[r2SCAN+rVV10] C14 HfAl2 (P6_3/mmc, no. 194), +1.6% biaxial strain in the (0001) plane: near-Fermi-level density of states (DOS, window half-width ≈ 0.4 eV) = 0.335 states/eV per atom
[TPSS] HfNb5CN5 (P3m1, no. 156), at 8 GPa: near-Fermi-level density of states (DOS, window half-width ≈ 0.4 eV) = 0.396 states/eV per atom
[DFT (PBEsol)] Al3Ga3N4As2 (P3m1, no. 156): near-Fermi-level density of states (DOS, window half-width ≈ 0.4 eV) = 0.146 states/eV per atom
[TPSS] TaW2ReS8 (P-6m2, no. 187): near-Fermi-level density of states (DOS, window half-width ≈ 0.4 eV) = 0.348 states/eV per atom, near-E_F spin polarization = 16.97 %, largest single-site spin moment (m_max) = 0.404 Bohr magnetons
[DFT (PBEsol)] Ta3CN2 (Amm2, no. 38), +2.25% uniaxial strain along [010], other dimensions held: near-Fermi-level density of states (DOS, window half-width ≈ 0.4 eV) = 0.233 states/eV per atom, strain energy per atom = 8.543 meV atom⁻¹, axial stress under uniaxial loading (tensile positive) = 11.11 GPa
[DFT (r2SCAN)] lacunar spinel Mo4AlS8 (F-43m, no. 216), at 1.5 GPa: near-Fermi-level density of states (DOS, window half-width ≈ 0.4 eV) = 0.437 states/eV per atom, near-E_F spin polarization = -28.72 %, largest single-site spin moment (m_max) = 0.224 Bohr magnetons
[DFT (r2SCAN)] Co4NiSi10 (Immm), +0.8% biaxial strain in the (001) plane: near-Fermi-level density of states (DOS, window half-width ≈ 0.4 eV) = 0.275 states/eV per atom, strain energy per atom = 1.567 meV atom⁻¹, direction-averaged in-plane stress σ_ip (positive for tension) = 2.497 GPa
[DFT (PBEsol)] B8NAs4Sb3 (P3m1, no. 156): near-Fermi-level density of states (DOS, window half-width ≈ 0.4 eV) = 0.088 states/eV per atom